First-principles data

According to r²SCAN, Rb3PdF6 (space group P21/c) has an electron effective mass m* of 6.30 m_0.